Crystal & Space group & System & Method & Remark & Result \\
\hline
gaseous ZrCl(OH)3 & - & name: chlorotrihydroxozirconium & ωB97X-D3(BJ) & - & zero-point energy 1.031 eV; lowest harmonic vibrational frequency 69 1/cm; highest ν$_{harm}$ 4022 1/cm \\
amorphous SiO$_2$ with 4.1×10¹⁴ OH/cm² & - & reaction triazole → C2H2N3* + H* (by N-H scission, opening one of the surface's Si-O bonds; triazole = 1,2,4-triazole), 1.45 nm² surface unit cell, gas-phase pressure of 10 Pa & transition-state theory on r²SCAN+rVV10 & this method missed its lab check on sticking probabilities; one patch of a glass that a learned potential made; the slab has a lower form; with estimated vibrations & lg(A/s⁻¹) for the forward reaction of the adsorbed reactant, T = 250 °C 11.4; log10 of the rate constant from the adsorbed state in s⁻¹ at 250 °C -3.4 \\
fragmentation of a free Ir(NH$_2$) molecule into Ir⁺ + NH$_2$⁻ by inelastic electron scattering & - & - & ωB97M-V//ωB97X-D3(BJ) & not checked against measurements; a ground state's spin is unsure & thermodynamic threshold energy at 0 K 11.30 eV \\
β-Si$_3$N$_4$(0001) with 6.0 OH/nm² and 6.0 NH/nm² & - & reaction O-H* + Hf(NO3)4 → O-Hf(NO3)3* + HNO3, 1.50 nm² surface unit cell & rev-vdW-DF2//r²SCAN+rVV10 & not checked against measurements; the slab has a lower form & reaction energy from the separated reactants to the adsorbed products -0.45 eV; reaction energy to the fully separated products, referenced to the separated reactants 0.09 eV; overall reaction energy, separated reactants to separated products (annealed surface) -0.04 eV; ΔE$_{des}$ (gaseous product) 0.54 eV \\
amorphous Ga-Zn mixed oxide with a molar Ga-to-Zn ratio of 1:1 & - & Ga atom (bonded to 4 O; 3.77 Å from the defect) at interstitial H (charge +1; as a hydroxyl; nearest metals Zn at 2.3 Å, Zn at 2.4 Å, Zn at 2.5 Å, Zn at 2.8 Å and Zn at 3.2 Å) & r²SCAN & such values missed their lab check; a learned potential made the glass & ⁷¹Ga quadrupolar coupling constant C_Q 17.1 MHz; EFG asymmetry parameter η 0.73 \\
InAs & - & platinum substituting for indium ($\mathrm{Pt_{In}}$), each chemical potential set to the energy per atom of the pure element & r²SCAN+rVV10 with HSE06 band edges & not checked against measurements & formation energy (E$_F$ = E$_g$/2) 1.88 eV; lowest-formation-energy charge state at midgap 1 e \\
bixbyite In$_2$O$_3$ & Ia$\bar{3}$ & molybdenum substituting for indium ($\mathrm{Mo_{In}}$), In site type: 6 × O at mean 2.19 Å, spin polarization 1 μB at q = +2 and 2 μB at q = +1, metastable minimum used for q = +2 & HISS & such values missed their lab check & structural relaxation energy of the q = +2 state from the atomic positions of the q = +1 state 1.01 eV; Huang–Rhys factor in charge state +2, starting from the geometry of charge state +1 20; ħω_eff, charge state q = +2, along the +2/+1 configuration coordinate 47 meV; structural relaxation energy of the q = +1 state from the atomic positions of the q = +2 state 1.08 eV; Huang–Rhys factor in charge state +1, starting from the geometry of charge state +2 22; ħω_eff, charge state q = +1, along the +2/+1 configuration coordinate 46 meV \\
Ru(0001) surface with a 1/4 ML p(2×2) oxygen adlayer in hcp hollow sites & - & Si atom (bonded to 2 C and 2 Cl) of intact adsorbed SiMe2Cl2, surface concentration Γ = 0.99 nm⁻² & PBEsol ΔSCF on r²SCAN+rVV10 geometries & not checked against measurements; at best metastable, as a reacted form is lower & core-level Si 2p3/2 binding-energy shift (relative to Si bonded to 2 C and 2 Cl in gaseous SiMe2Cl2, after adding the adsorbate-free surface's work function) -0.90 eV \\
gas-phase dissociative ionization e⁻ + PH2Ph → PH2 + Ph⁺ + 2 e⁻ & - & - & PBE0-D3(BJ)//ωB97X-D3(BJ) & not checked against measurements & thermodynamic threshold energy at 0 K 11.66 eV \\
gaseous Si(SiH3)3 & - & name: tris(silyl)silicon & binary-encounter-Bethe (BEB) theory on Hartree-Fock orbitals with an ωB97M-V threshold & not checked against measurements & σ$_{ion}$ (total, electron impact, 50 eV) 16.8 Å²; σ$_{ion}$ (total, electron impact, 70 eV) 16.7 Å²; σ$_{ion}$ (total, electron impact, 100 eV) 15.3 Å²; σ$_{ion}$ (total, electron impact, 200 eV) 11.1 Å²; σ$_{ion}$ (total, electron impact, 500 eV) 6.09 Å²; σ$_{ion}$ (total, electron impact, 1000 eV) 3.59 Å² \\
amorphous HfO$_2$ with 6.7×10¹⁴ OH/cm² & - & reaction C6H11* + H2 → C6H12 + H* at a full inhibitor layer of 3-hexyne (bound by hexyne + H* → C6H11*; 2.5 per nm²), 1.19 nm² surface unit cell, gas-phase pressure of 10 Pa & transition-state theory on rev-vdW-DF2//r²SCAN+rVV10 & r2SCAN+rVV10 missed its lab check on layers' densities and losses; a higher saddle may lie on the way; one patch of a glass that a learned potential made; with estimated vibrations & log10 of the rate constant from the adsorbed state in s⁻¹ at 250 °C -15.7 \\
amorphous In-Ga oxide (In:Ga = 1:1) & - & O atom (bonded to 2 In and 1 Ga at 1.84 to 2.10 Å), defect-free, quenched sample 3 & HSE06 on r²SCAN geometries & such values missed their lab check; a learned potential made the glass & oxygen-17 quadrupolar coupling C_Q 5.54 MHz \\
amorphous phase of InGaZnO$_4$ (270 K/ps quench) & - & O atom (neighbours Ga at 1.91 Å (which has 4 O), Ga at 1.91 Å (3 O), Zn at 2.06 Å (4 O), In at 2.39 Å (6 O); 3.64 Å from the defect) at an O vacancy holding one H (charge 0; as H on metal; the missing O was bonded to 1 In, 1 Ga and 2 Zn; nearest metals Ga at 1.8 Å, Zn at 2.1 Å, In at 2.4 Å, Zn at 2.6 Å and Ga at 2.6 Å) & r²SCAN & a learned potential made the glass; this form is never the stable one in HSE06 & s-projected atomic spin population (PAW sphere) 0.003 electrons; α minus β p-electron population in the atom's PAW sphere 0.048 electrons \\
monoclinic ZrO$_2$ & - & carbon substituting for oxygen ($\mathrm{C_{O}}$), net charge -2, oxygen site of coordination number 4, defect symmetry C1 & RPBE at r²SCAN's lattice & - & average distance between the defect C atom and 4 neighboring Zr atoms 2.134 Å \\
gaseous HfF4(PMe3) & - & name: tetrafluoro(trimethylphosphine)hafnium & ωB97M-V//ωB97X-D3(BJ) & not checked against measurements & ionisation energy (vertical) 9.96 eV; ionization energy (adiabatic) 8.52 eV \\
amorphous Al$_2$O$_3$ with 7.2×10¹⁴ OH/cm² & - & reaction O-H* + IMe → O* and (IMe·H)* (IMe = 1,3-dimethylimidazol-2-ylidene), 1.11 nm² surface unit cell, gas-phase pressure of 10 Pa & transition-state theory on HSE06-D3(BJ)//r²SCAN+rVV10 & r2SCAN+rVV10 missed its lab check on sticking probabilities; no saddle was found; one patch of a glass that a learned potential made; the product can fall back, so it assumes a further step that takes 1 s; the slab has a lower form & log10 of the site-normalized net reaction rate in s⁻¹ at 150 °C, with competing channels neglected -1.1; log10 of the site-normalized net reaction rate in s⁻¹ at 250 °C, with competing channels neglected -0.9; log10 of the site-normalized net reaction rate in s⁻¹ at 350 °C, with competing channels neglected -1.0; log10 of the site-normalized net reaction rate in s⁻¹ at 450 °C, with competing channels neglected -2.4 \\